{"formula": "PdSi", "sg": "Pnma, #62", "case": "Pd-rich by 0.2 at.%", "xc": "PBEsol + dilute-defect thermodynamics", "remark": "the same calculation in r2SCAN missed its lab check on diffusion in compounds", "effective activation energy for diffusion via Pd vacancies along the b axis at 300 °C (formation + migration) [eV]": 3.34, "effective activation energy for diffusion via Si vacancies along the b axis at 300 °C (formation + migration) [eV]": 1.07, "Q_eff ∥ b (300 °C, Pd antisite-vacancy pair, formation + migration) [eV]": 0.97, "effective activation energy for diffusion via Pd interstitials along the b axis at 300 °C (formation + migration) [eV]": 2.56, "effective activation energy for diffusion via Si interstitials along the b axis at 300 °C (formation + migration) [eV]": 4.21}